Calculated properties

Formula & Case & Method & Remark & ΔE$_{f}$ at the gate-electrode Fermi level, O$_{2}$ molecules as reference [eV] \\
\hline
O interstitial in a stack of monoclinic HfO$_{2}$(010) between two TiN(001) electrodes & host: monoclinic HfO$_{2}$, distance from electrode surface plane: 4.1 Å at interface 1, defects per unit area: 9.4×10¹³ cm⁻² & LAK & one site in one model; includes another atom's leaving its site; includes a wider rearrangement of the stack; only one void was searched; not checked against measurements & -6.84 \\